| Compound | Symmetry | System | Method | Remark | Result |
|---|---|---|---|---|---|
| AlN(0001), with three F for every four top Al atoms | - | surface Al atom (bonded to F and 3 N; 1.7 Å below the adsorbate-free surface's top heavy atom; one of 3 alike) beside intact adsorbed aniline, coverage 1.00 per nm² | r²SCAN on r²SCAN+rVV10 geometries | the slab has an unscreened polarization field; a bond of the surface opens | Al Bader charge (ground state) 2.43 e; Q_Bader of Al (final state, incl. core-hole charge) 2.78 e; highest minus lowest initial-state Al 2p3/2 core-level shift (CLS) among like atoms 0.14 eV |
| alpha-Al2O3 | R-3c | Si–La defect pair (Si_Al–La_Al), charge state -1 | DFT-r2SCAN | - | Bader charge on a single Al atom at 2.9 Å from the defect centre 2.51 e; Bader charge on a single O atom at 2.9 Å from the defect centre -1.64 e; Bader charge on a single O atom at 3.2 Å from the defect centre -1.68 e; Bader charge on a single O atom at 3.3 Å from the defect centre -1.59 e; Bader charge on a single Al atom at 3.5 Å from the defect centre 2.50 e; Bader charge on a single O atom at 3.6 Å from the defect centre -1.68 e |